First-principles data

Within PET-MAD-S 1.6 (machine-learned potential), PdAg3(11-20) surface (space group P-6m2) (slab thickness = 8.5 Å) is found to have a surface energy of 1.24 J/m2.

PaPt3(0001) surface (space group P6_3/mmc) (slab thickness = 5.0 Å) was studied in r2SCAN+SOC (remark: doubtful: it includes the strain energy of another functional's geometry), where its surface energy equals 1.44 J/m2.

Within GGA-PBEsol, PtNiSi2(010) surface (space group Pmc2_1) (slab thickness = 5.9 Å) (remark: doubtful: it includes the strain energy of another functional's geometry) is found to have a surface energy of 2.28 J/m2.

pyrite-type SiP2(001) surface (space group Pa-3) (slab thickness = 11.4 Å) was studied in optB86b-vdW (remark: doubtful: it includes the strain energy of another functional's geometry), where its surface energy equals 0.80 J/m2.

Within GGA-PBEsol, MnP-type NiSi(001) surface (space group Pnma) (slab thickness = 13.8 Å) is found to have a surface energy of 2.15 J/m2.

wurtzite GaP(11-20) surface (slab thickness = 9.7 Å) was studied in MS2 (remark: doubtful: it includes the strain energy of another functional's geometry), where its surface energy equals 0.77 J/m2. Experiment gives GaP (F-43m) a surface energy of 2.6 J/m² (single crystal, (100) face, indentation bend fracture).

Within rVV10, Ru5Ni(100) surface (space group Pmn2_1) (slab thickness = 8.1 Å) (remark: doubtful: it includes the strain energy of another functional's geometry) is found to have a surface energy of 3.26 J/m2.

Hg3Se2Te(010) surface (space group Imm2) (slab thickness = 6.8 Å) was studied in Stillinger-Weber (force field), where its surface energy equals 0.51 J/m2.

The (010) surface of TaW3Si8 (space group Cmmm) (11.8 Å film) was studied in PET-MAD-S 1.6 (machine-learned potential), where its surface energy equals 2.12 J/m2.

The (100) surface of SnCd2Te3 (space group I4/mmm) (4.4 Å film) was studied in GGA-PBE, where its surface energy equals 0.14 J/m2.

Within GGA-PBE, TaP(11-20) surface (space group P-6m2) (slab thickness = 8.3 Å) is found to have a surface energy of 2.53 J/m2.

Within GGA-PBE, ordered K0.5Rb0.5Au(110) surface (space group Fm-3m) (slab thickness = 14.5 Å) is found to have a surface energy of 0.16 J/m2.

Within DFT-LDA, Ta2NbIr(110) surface (space group Fm-3m) (slab thickness = 4.5 Å) (remark: doubtful: it includes the strain energy of another functional's geometry) is found to have a surface energy of 2.82 J/m2.

Within DFT-LDA, CoFe2(010) surface (space group Cmmm) (slab thickness = 11.8 Å) is found to have a surface energy of 2.91 J/m2.

Within DFT-LDA, InGaZnO4(11-20) surface (space group R3m) (slab thickness = 8.2 Å) is found to have a surface energy of 1.32 J/m2.

monoclinic GaAlO3(100) surface (slab thickness = 5.9 Å) was studied in vdW-DF (remark: doubtful: it includes the strain energy of another functional's geometry), where its surface energy equals 0.81 J/m2.

The (11-20) surface of Ga2AlP3 (space group P3m1) (3.9 Å film) was studied in PET-OMAD-S (machine-learned potential), where its surface energy equals 0.77 J/m2.

AgAuS(100) surface (space group Cmcm) (slab thickness = 8.9 Å) was studied in PET-OMat-S+D3(BJ) (machine-learned potential), where its surface energy equals 0.38 J/m2.

Within GGA-PBEsol, HfTa2C3(010) surface (space group Immm) (slab thickness = 4.5 Å) is found to have a surface energy of 2.08 J/m2.

InGaSbAs(11-20) surface (space group P3m1) (slab thickness = 6.4 Å) was studied in DFT-LDA, where its surface energy equals 0.46 J/m2.

Within DFT-LDA, NiAuCu2In2(11-20) surface (space group P3m1) (slab thickness = 4.4 Å) (remark: doubtful: it includes the strain energy of another functional's geometry) is found to have a surface energy of 1.35 J/m2.

ordered Ga0.25Al0.75N(100) surface (space group Pmn2_1) (slab thickness = 4.7 Å) was studied in GGA-PBE (remark: doubtful: it includes the strain energy of another functional's geometry), where its surface energy equals 2.21 J/m2.

Within GGA-PBEsol, hexagonal close-packed Lu(11-20) surface (slab thickness = 8.6 Å) is found to have a surface energy of 1.26 J/m2.

TiAg(100) surface (space group P4/nmm) (slab thickness = 4.3 Å) was studied in SevenNet-0 (machine-learned potential), where its surface energy equals 1.45 J/m2.